{"formula": "InGaZnO₄ quenched into the amorphous state at 270 K ps⁻¹", "case": "In atom (bonded to 6 O; to 5 O without the defect; 2.59 Å from the defect) at interstitial H (charge -1; as a hydroxyl; nearest metals Zn at 2.4 Å, Zn at 2.4 Å, In at 2.5 Å, Ga at 2.6 Å and In at 2.6 Å)", "xc": "LAK on r2SCAN geometries", "remark": "such values missed their lab check, which had only other elements; a learned potential made the glass; metals trap two of the electrons, and in HSE06 such forms are almost never as stable as charge +1; the sign means little, as η is near 1", "QCC C_Q for In-115 [MHz]": -130}
{"formula": "TaC", "sg": "Fm-3m", "case": "interstitial H, most stable site, H next to 1 C, H taken from H2 gas", "xc": "RPBE on rescaled r2SCAN geometries", "remark": "not checked against measurements", "solution energy E_sol excluding zero-point energy [eV]": 2.27, "ZPE-corrected solution energy (ZPE from r2SCAN) [eV]": 2.43}
{"formula": "a-Si₃N₄ with an areal density of 4.3 per nm² for NH₂ and 4.3 per nm² for NH", "case": "Mo(CO)6 adsorbed on a full inhibitor layer of butanoic acid (bound by nPrCOOH + NH2* → C4H7O2* + NH3; 4.3 per nm²), 1.16 nm² periodic slab model", "xc": "transition-state theory on r2SCAN+rVV10", "remark": "not checked against measurements; one patch of a glass that a learned potential made; the slab has a lower form; with estimated vibrations", "Arrhenius activation energy Ea,des for desorption of the intact molecule, T = 250 °C [eV]": 0.40, "log10(ν_des / s⁻¹) for desorption of the intact molecule at 250 °C": 16.4, "log10 of the molecular desorption rate constant in s⁻¹ at 150 °C": 11.6, "log10 of the molecular desorption rate constant in s⁻¹ at 250 °C": 12.6}
{"formula": "gas-phase reaction PF3 + NH3 → PF2(NH2) + HF", "xc": "PBE0-D3(BJ)", "magnitude of the imaginary vibrational frequency at the first-order saddle point [1/cm]": 587, "N-H distance of the breaking bond at the TS [Å]": 1.138, "P-F distance of the breaking bond at the TS [Å]": 2.129, "transition-state F-H bond length (bond being formed) [Å]": 1.312, "transition-state P-N bond length (bond being formed) [Å]": 1.835}
{"formula": "gaseous WOBr3", "case": "name: tribromooxotungsten", "xc": "binary-encounter-Bethe (BEB) theory on Hartree-Fock orbitals with an ωB97M-V threshold", "remark": "not checked against measurements; Hartree-Fock's electronic state may differ from DFT's", "electron-impact total ionization cross section (TICS) at 70 eV [Å²]": 16.0, "electron-impact total ionization cross section (TICS) at 100 eV [Å²]": 15.4, "electron-impact total ionization cross section (TICS) at 200 eV [Å²]": 12.0, "electron-impact total ionization cross section (TICS) at 500 eV [Å²]": 6.96, "electron-impact total ionization cross section (TICS) at 1000 eV [Å²]": 4.20}
{"formula": "the reaction CH3CHCHC* → CH2CHCHC* + H* on Co/Si-terminated CoSi(100)", "xc": "r2SCAN+rVV10//rev-vdW-DF2", "remark": "not checked against measurements; the slab's lower magnetic state isn't used", "ΔE_rxn (species adsorbed separately) [eV]": 0.30}
{"formula": "gaseous Ga(CF3)3", "case": "name: tris(trifluoromethyl)gallium", "xc": "ωB97M-V//ωB97X-D3(BJ)", "proportion of F 2p character in the vertically ionised molecular orbital [%]": 43, "proportion of C 2p character in the vertically ionised molecular orbital [%]": 25, "proportion of Ga 4p character in the vertically ionised molecular orbital [%]": 15, "proportion of C 2s character in the vertically ionised molecular orbital [%]": 11, "fraction of the vertically ionized orbital outside the occupied free-atom shells [%]": 6, "√⟨r²⟩ of the orbital emptied upon vertical ionization [Å]": 2.1}
{"formula": "the aqueous cleavage of the Si-Si bond of Si(SiH3)2(OH)-SiH3 (a cluster model of silicon) by HF2⁻", "case": "3 further explicit waters, etchant at 1 mol/L, associative path", "xc": "DLPNO-CCSD(T)/CBS//B3LYP-D4 plus ωB97M-V/SMD solvation", "remark": "this method missed its lab check; rough, as its top isn't a saddle", "overall free-energy barrier ΔG‡ (25 °C, largest climb from the reactants or any earlier minimum) [kJ mol⁻¹]": 85.2, "log10 of the Eyring rate constant per bond (s⁻¹) at 25 °C and 1 M etchant": -2.1}
{"formula": "monolayer MoS₂ supported on a monolayer of polar α-phase In₂Se₃", "case": "√7×√7 on 2×2 cells, rotated by 19°, the polar layer strained to fit, the polar layer's dipole away from MoS2, which lies on its sixfold side", "xc": "HSE06 on r2SCAN+rVV10 geometries", "remark": "not checked against measurements", "valence band maximum relative to the vacuum above (at K in the supercell's folded zone) [eV]": -6.384, "fraction of the VBM state localized on layer 1 from the bottom [%]": 0.00, "fraction of the VBM state localized on layer 2 from the bottom [%]": 100, "lowest conduction band energy (at Γ of the folded supercell zone) minus the top vacuum energy [eV]": -5.654, "projected weight of the lowest-energy conduction band state on layer 1 from the bottom [%]": 92, "projected weight of the lowest-energy conduction band state on layer 2 from the bottom [%]": 8}
{"formula": "BH2F adsorbed on Mo(321)", "xc": "detailed balance with unit sticking on optB88-vdW//rev-vdW-DF2", "remark": "the same calculation in rev-vdW-DF2 missed its lab check on binding energies", "lg(k_des/s⁻¹) at T = 200 °C": -3.0, "lg(k_des/s⁻¹) at T = 300 °C": 0.4, "lg(k_des/s⁻¹) at T = 400 °C": 2.8}
{"formula": "intermediate in the aqueous cleavage of the Si-Si bond of SiH2-SiH2 in the ring SiH2(SiH2)3 (a cluster model of amorphous silicon) by water", "case": "3 further explicit waters, in pure water, direct path with no adduct; at this point: with the bond broken and a new group on the center", "xc": "B3LYP-D4/C-PCM", "Si(central)–Si(leaving) bond length [Å]": 4.183, "Si–O distance to the incoming group [Å]": 1.685, "angle between the newly formed bond and the leaving-group bond [degrees]": 49}
{"formula": "zinc-blende GaSb", "sg": "F-43m", "case": "W on Ga's site", "xc": "DD-RSH-CAM", "remark": "an unsure finite-size correction", "ZPL (e⁻ capture at q = +1) [eV]": 0.65, "Franck–Condon relaxation energy on electron trapping by the +1 charge state [eV]": 0.14, "mean phonon energy ħω for electron capture at q = +1 [meV]": 15, "lower limit on the Huang–Rhys factor for electron capture by a center of charge +1": 9.4, "classical energy barrier to non-radiative electron capture by the defect in charge state +1 [eV]": 0.47, "photoluminescence peak energy for radiative recombination of a conduction-band electron with the defect in charge state +1 [eV]": 0.51}